Computed values

- Zn4SSe2Te in Pm: Stillinger-Weber (force field) bulk modulus 80 GPa